PBEsol gives Cd2SnSiAs4 (I-42m, No. 121) a second-order elastic constant C33 of 88.77 GPa, a second-order elastic constant C44 of 33.61 GPa, a Voigt-Reuss-Hill Poisson ratio ν_VRH of 0.319, a polycrystalline longitudinal sound velocity of 4.138 km/s, a shear sound speed (polycrystalline) of 2.135 km/s and a Θ_D (elastic) of 241.0 K.
PBEsol gives YZr2Al6 (P6/mmm, No. 191) a second-order elastic constant C33 of 160.9 GPa, a second-order elastic constant C44 of 88.94 GPa, a Voigt-Reuss-Hill Poisson ratio ν_VRH of 0.202, a polycrystalline longitudinal sound velocity of 6.859 km/s, a shear sound speed (polycrystalline) of 4.190 km/s and a Θ_D (elastic) of 521.1 K.
PBEsol gives MoIr4Al5 (P4/mmm, No. 123) a second-order elastic constant C33 of 327.5 GPa, a second-order elastic constant C44 of 142.9 GPa, a Voigt-Reuss-Hill Poisson ratio ν_VRH of 0.296, a polycrystalline longitudinal sound velocity of 5.554 km/s, a shear sound speed (polycrystalline) of 2.989 km/s and a Θ_D (elastic) of 415.8 K.
PBEsol predicts that IrNi2Ge4 (R-3m, No. 166) has a second-order elastic constant C33 of 285.1 GPa, a second-order elastic constant C44 of 72.33 GPa, a Voigt-Reuss-Hill Poisson ratio ν_VRH of 0.330, a polycrystalline longitudinal sound velocity of 4.832 km/s, a shear sound speed (polycrystalline) of 2.437 km/s and a Θ_D (elastic) of 330.0 K.
PBEsol predicts that TiMoRu6 (P4/mmm, No. 123) has a second-order elastic constant C33 of 424.5 GPa, a second-order elastic constant C44 of 183.6 GPa, a Voigt-Reuss-Hill Poisson ratio ν_VRH of 0.291, a polycrystalline longitudinal sound velocity of 6.602 km/s, a shear sound speed (polycrystalline) of 3.586 km/s and a Θ_D (elastic) of 496.5 K.
PBEsol predicts that Ti4Si2CN (P-3m1, No. 164) has a second-order elastic constant C33 of 352.7 GPa, a second-order elastic constant C44 of 162.2 GPa, a Voigt-Reuss-Hill Poisson ratio ν_VRH of 0.223, a polycrystalline longitudinal sound velocity of 8.763 km/s, a shear sound speed (polycrystalline) of 5.230 km/s and a Θ_D (elastic) of 746.5 K.
PBEsol gives TlGaS2 (I4/mcm) a second-order elastic constant C33 of 92.65 GPa, a second-order elastic constant C44 of 6.49 GPa, a Voigt-Reuss-Hill Poisson ratio ν_VRH of 0.302, a polycrystalline longitudinal sound velocity of 2.922 km/s, a shear sound speed (polycrystalline) of 1.557 km/s and a Θ_D (elastic) of 179.0 K.
PBEsol predicts that RbPdH3 (P6_3/mmc, No. 194) has a second-order elastic constant C33 of 171.9 GPa, a second-order elastic constant C44 of 4.31 GPa and a Voigt-Reuss-Hill Poisson ratio ν_VRH of 0.297.